First-principles data

With HSE, we obtain for a bismuth-for-nickel substitution (Bi_Ni) in L12 trinickel silicide (1/24 substitution) an average DOS within approximately ±0.4 eV of the Fermi level of 0.375 states/eV per atom.